Calculated properties

| formula | space group | case | functional | result |
|---|---|---|---|---|
| La2LuAlO6 | I4/m | - | SCAN+rVV10 | mean atomic volume 12.5 Å³ per atom |
| Sr3Ag4Si2 | C2/m | - | DFT (PBEsol) | ΔHf -0.31 eV/atom |
| GaInSe3TeZn | P1 | P1 configuration, 50% heteroatomic pairs | r2SCAN meta-GGA | ΔHf -0.67 eV/atom |
| O4PtSn | Cmmm | - | HSE06 hybrid DFT | me* 0.29 m0 |